{"formula": "BaNi2Cu2Au2ZnSn2", "sg": "P21/m", "xc": "DFT-r2SCAN", "formation energy from the elements [eV atom⁻¹]": -0.30}
{"formula": "MgReN3", "sg": "C2/c", "xc": "DFT-r2SCAN", "formation energy from the elements [eV atom⁻¹]": -0.41}